DFT results

DFT-r2SCAN predicts that an O atom (bonded to 1 In and 2 Ga; 3.94 Å from the defect) at an O vacancy (charge +2; the missing O was bonded to 2 In and 2 Zn; nearest metals In at 1.8 Å, Zn at 2.0 Å, Zn at 2.3 Å, In at 3.0 Å and Ga at 3.3 Å) in amorphous indium gallium zinc oxide with an atomic ratio of In:Ga:Zn = 2:3:1 (remark: such values missed their lab check; a learned potential made the glass; the sign means little, as η is near 1) has a ¹⁷O quadrupole coupling C_Q (eQV_zz/h) of 4.20 MHz and a quadrupolar asymmetry parameter ηQ of 0.93. HSE06 on r2SCAN geometries predicts that an O atom (bonded to 3 Ga; 3.80 Å from the defect) at an O vacancy with one H 3.9 Å away (charge -1; as H on metal; the missing O was bonded to 2 Ga and 2 Zn; the metals nearest to the vacant site are Ga at 1.4 Å, Ga at 1.7 Å, Ga at 2.1 Å, Ga at 3.0 Å and Ga at 3.6 Å) in amorphous Ga-Zn-O with Ga:Zn = 5:1 (remark: such values missed their lab check; a learned potential made the glass; metals trap two of the electrons) has a ¹⁷O quadrupole coupling C_Q (eQV_zz/h) of 6.07 MHz. LAK on r2SCAN geometries predicts that an O atom (bonded to 1 In, 1 Ga and 1 Zn; to 2 In, 1 Ga and 1 Zn without the defect; 3.01 Å from the defect) at an O vacancy (charge +2; the missing O was bonded to 3 In; nearest metals In at 2.5 Å, In at 2.6 Å, In at 3.0 Å, Zn at 3.2 Å and Zn at 3.4 Å) in amorphous indium gallium zinc oxide with an atomic ratio of In:Ga:Zn = 3:1:2 (remark: such values missed their lab check; a learned potential made the glass) has a ¹⁷O quadrupole coupling C_Q (eQV_zz/h) of 3.94 MHz. DFT-r2SCAN predicts that an O atom (bonded to 2 In, 1 Ga and 1 Zn; 3.16 Å from the defect) at an O vacancy holding two H (charge 0; as two H on metals; the missing O was bonded to 2 In, 1 Ga and 1 Zn; nearest metals Zn at 2.1 Å, Ga at 2.1 Å, In at 2.2 Å, In at 2.3 Å and In at 3.4 Å) in amorphous indium gallium zinc oxide with an atomic ratio of In:Ga:Zn = 5:1:3 (remark: such values missed their lab check; a learned potential made the glass) has a ¹⁷O quadrupole coupling C_Q (eQV_zz/h) of 3.57 MHz and a quadrupolar asymmetry parameter ηQ of 0.67. HSE06 on r2SCAN geometries gives an O atom (bonded to 4 In at 2.10 to 2.17 Å) in amorphous In-Zn-O with In:Zn = 5:1 (no defects, quench #3) (remark: such values missed their lab check; a learned potential made the glass) a ¹⁷O quadrupole coupling C_Q (eQV_zz/h) of 2.12 MHz. DFT-r2SCAN predicts that an O atom (bonded to 2 In and 1 Ga at 1.82 to 2.12 Å) in amorphous In-Ga oxide (In:Ga = 2:1) (defect-free, quenched sample 3) (remark: such values missed their lab check; a learned potential made the glass) has a ¹⁷O quadrupole coupling C_Q (eQV_zz/h) of 5.84 MHz and a quadrupolar asymmetry parameter ηQ of 0.22. HSE06 on r2SCAN geometries gives an O atom (bonded to 4 In at 2.06 to 2.35 Å) in amorphous In2O3 (defect-free, quenched sample 6) (remark: such values missed their lab check; a learned potential made the glass) a ¹⁷O quadrupole coupling C_Q (eQV_zz/h) of 2.35 MHz. HSE06 on r2SCAN geometries predicts that an O atom (bonded to 2 Ga and 1 Zn; 2.59 Å from the defect) at interstitial H (charge -1; as H on metal; nearest metals Zn at 1.6 Å, Zn at 1.7 Å, Zn at 2.9 Å, Zn at 3.1 Å and Ga at 3.2 Å) in amorphous Ga-Zn-O with Ga:Zn = 1:2 (remark: such values missed their lab check; a learned potential made the glass; usually not the lowest form at this charge) has a ¹⁷O quadrupole coupling C_Q (eQV_zz/h) of 6.12 MHz.